DFT results

When the (010) facet of HfZrGe$_{2}$ (Pmc2$_{1}$, orthorhombic) (film 10.7 angstroms in thickness) is calculated with rev-vdW-DF2 (remark: doubtful: it includes the strain energy of another functional's geometry), the surface formation energy is 2.26 J/m².